DFT-PBE run on InGaO3 (Cm), under biaxial strain of -3% in the (100) plane finished: mean electron effective mass = 0.17 electron masses
GLLB-SC run on MgCdSnGeO6 (R3), under biaxial strain of -1.5% in the (0001) plane finished: mean electron effective mass = 0.29 electron masses
DFT (LDA) run on Pb3Se2Te (C2/m), under biaxial strain of +2% in the (001) plane, other dimensions fixed (remark: doubtful: the gap is so narrow that the bands may be inverted) finished: mean electron effective mass = 0.12 electron masses
PBE+D3(BJ) run on Sb2S3 (C2/m), -3% uniaxial strain along [100] (remark: doubtful) finished: mean electron effective mass = 0.24 electron masses
DFT-PBEsol run on Zn3InAlO6 (R3m) (remark: doubtful: the gap is so narrow that the bands may be inverted) finished: mean electron effective mass = 0.14 electron masses
GLLB-SC run on cubic BaSnO3 (Pm-3m) finished: mean electron effective mass = 0.21 electron masses [measured: BaSnO3 (Pm-3m): electron mass = 0.35 m_e (film, 9e+19 carriers per cm³, La-doped, heteroepitaxial on SrTiO3, IR spectroscopy)]
DFT (LDA) run on WSSe (Cm), under biaxial strain of +1.6% in the (100) plane, other dimensions fixed finished: mean electron effective mass = 0.50 electron masses
DFT (LDA) run on germanous oxide (Cmc2_1) finished: mean electron effective mass = 0.34 electron masses